- SrAlSiN3 (P21): G₀W₀@r2SCAN, before the exciton calculated G0W0 band gap without excitonic effects 5.34 eV
- SnPtO$_{4}$ (P2/m): G₀W₀@r2SCAN, before the exciton calculated G0W0 band gap without excitonic effects 1.19 eV
- ordered Al$_{2}$CSe$_{0.5}$S$_{0.5}$ (P3m1): G₀W₀@r2SCAN, before the exciton calculated G0W0 band gap without excitonic effects 3.82 eV
- Rb$_{2}$TeO$_{4}$ (P2$_{1}$/c): G₀W₀@r2SCAN, before the exciton calculated G0W0 band gap without excitonic effects 5.08 eV
- KNaNb2O6 (Pm): G₀W₀@r2SCAN, before the exciton calculated G0W0 band gap without excitonic effects 3.64 eV
- LiSi$_{2}$N$_{3}$ (Cmc2$_{1}$): G₀W₀@r2SCAN, before the exciton calculated G0W0 band gap without excitonic effects 7.43 eV
- Aurivillius-phase Ti$_{4}$Bi$_{4}$SrO$_{15}$ (Cmc2$_{1}$): G₀W₀@r2SCAN, before the exciton calculated G0W0 band gap without excitonic effects 4.33 eV
- ordered Mg$_{0.4}$Cd$_{0.6}$Se (Cmc2$_{1}$): G₀W₀@r2SCAN, before the exciton calculated G0W0 band gap without excitonic effects 2.72 eV